We ran DFT-HSE06 on Bi3 In1 Te6 (R3m, no. 160) and found that its calculated E_g^dir is 0.86 eV and its bandgap calculated with spin–orbit coupling (SOC) is 0.05 eV.

When Ag8 Al8 Mg15 Sn1 Te32 (I-4, no. 82) is calculated with DFT-r2SCAN, the calculated VBM–CBM gap is 1.43 eV.

When Cs2 F4 Hg1 (I4/mmm, no. 139) is calculated with r²SCAN+rVV10, the bulk elastic modulus is 39 GPa.

We ran DFT-r2SCAN on In3 Sr5 (I4/mcm, no. 140) and found that its crystallographic density D_x is 4.09 g/cm3, its decomposition energy ΔE_d (compound minus competing phases) is 10 meV atom⁻¹, its crystal binding energy relative to isolated atoms is 2.48 eV/atom and its density of states at the Fermi energy is 0.72 per eV per atom.

We ran the study of a defect (r²SCAN, against HSE06's band edges) on interstitial H in Mg3BN3 (P63/mmc) and found that its ΔH_f of the defect at E_F = E_VBM + E_g/2 in its most favorable growth limit is 0.31 eV.

We ran r²SCAN+rVV10 on Ca1 Nb2 O4 (Pbcm, no. 57) and found that its modulus of rigidity (G) is 90 GPa and its elastic modulus is 230 GPa.

We ran r²SCAN+rVV10 on Ag1 Cd8 Hg3 Se12 (P1, no. 1) and found that its crystallographic density D_x is 6.25 g/cm3, its decomposition energy ΔE_d (compound minus competing phases) is 41 meV atom⁻¹, its crystal binding energy relative to isolated atoms is 2.53 eV/atom and its density of states at the Fermi energy is 0.32 per eV per atom.

When CrVO4-type FePO4 is calculated with DFT-HSE06, the E_form is -2.11 eV/atom. In experiments on FePO4 (phase not stated), the formation enthalpy is -299.6 kcal/mol, or -2.165 eV/atom (298 K).